{"formula": "O3-NaScO2", "xc": "r2SCAN", "largest principal value of the r2SCAN BTE lattice thermal conductivity tensor at 300 K [W/(m K)]": 15.40}
{"formula": "(210)-oriented AgSe2 surface", "sg": "#205", "xc": "r2SCAN+rVV10", "surface energy γ [J/m²]": 0.55}
{"formula": "MgCdZn2S4", "sg": "#82", "xc": "r2SCAN", "bulk modulus B_0 [GPa]": 69}
{"formula": "NaSrCu", "sg": "#164", "xc": "r2SCAN", "magnetic moment [Bohr magnetons per atom]": 0.00}
{"formula": "V2GaN", "sg": "P63/mmc", "xc": "r2SCAN", "atomic volume [Å3/atom]": 11.7}
{"formula": "Hf4C3O", "sg": "Cmmm", "xc": "the Boltzmann equation for a metal (r2SCAN, scaled by Ziman's formula, with PBEsol's spin-orbit correction)", "phonon contribution to the resistivity at 77 K from Ziman's formula with the r2SCAN functional and any spin-orbit coupling (SOC) correction [uOhm cm]": 1.53}
{"formula": "Ag2GeTe2S", "sg": "Cmc21", "xc": "a photodiode's simulation (drift-diffusion, with HSE06's gap and AMSET on r2SCAN's bands)", "photodiode 3 dB bandwidth [GHz]": 16.34, "bandwidth-efficiency product (BEP) [GHz]": 16.34, "saturation photocurrent per unit area [A/cm²]": 1037.6, "QE at 780 nm [%]": 100}
{"formula": "FeTa3S6", "sg": "#182", "xc": "rev-vdW-DF2", "largest site-resolved magnetic moment [Bohr magnetons]": 0.55, "magnetisation μ_0M [T]": 0.00, "magnitude of the spin polarisation P at the Fermi energy [%]": 0.00, "energy gain of the FM state over the most stable alternative spin configuration [meV per magnetic atom]": -12}
{"formula": "barium bromate", "sg": "#43", "xc": "r2SCANh", "remark": "without LO-TO splitting", "top zone-centre optical mode [1/cm]": 872}
{"formula": "CaIrIn4", "sg": "Pmma", "case": "(011) surface", "xc": "r2SCAN", "work function φ [eV]": 3.17}
{"formula": "Mg3In2S6", "sg": "#146", "xc": "r2SCAN+rVV10 with the gap of HSE06, with independent particles", "largest principal refractive index at 1550 nm": 2.16}
{"formula": "Pd2MnSn", "sg": "Fm-3m", "xc": "r2SCAN, from the optical spectrum", "conduction-electron plasma energy [eV]": 6.79}